Within DFT-r2SCAN, a Zn atom (neighbours O at 1.86, 1.94, 2.08 and 2.11 Å; nearest metal In at 3.02 Å; 2.69 Å from the defect) at an O vacancy (charge +2; the missing O was bonded to 1 In, 1 Ga and 1 Zn; nearest metals In at 2.6 Å, Zn at 2.7 Å, Zn at 2.8 Å, Ga at 2.9 Å and In at 3.1 Å) in non-crystalline InGaZnO₄ formed by cooling at 270 kelvin per picosecond (remark: such values missed their lab check; a learned potential made the glass; includes a lasting rearrangement of the glass) is found to have a ⁶⁷Zn C_Q of 44.3 MHz and an EFG tensor asymmetry of 0.65.
Within HSE06-D3//r2SCAN+rVV10, SiMe3(NHSiMe3) adsorbed on α-quartz SiO2(0001) with 9.7 geminal silanols per nm² (coverage 0.70 per nm², intact) (remark: the same calculation in r2SCAN+rVV10 missed its lab check) is found to have an adsorption energy, negative when adsorption is favourable of -0.80 eV.